Simulation summary

| formula | case | theory | remark | activation energy for reaction out of the adsorbed state from the Arrhenius equation at 250 °C [eV] | decadic logarithm of the rate coefficient in s⁻¹ for reaction out of the adsorbed state at 250 °C | base-10 logarithm of the reverse rate coefficient in s⁻¹ at 250 °C | base-10 logarithm of the reactive sticking coefficient, 250 °C |
|---|---|---|---|---|---|---|---|
| SiOCH model surface of methylated a-SiO2 (2.8 Si-CH3/nm², 1.4 OH/nm²) | reaction O-H* + AsH3 → O-AsH2* + H2, surface cell area 1.45 nm², p = 10 Pa | transition-state theory on rev-vdW-DF2//r2SCAN+rVV10 | this method missed its lab check on sticking probabilities; one patch of a glass that a learned potential made; the slab may have a lower form | 2.37 | -11.8 | -8.4 | -23.9 |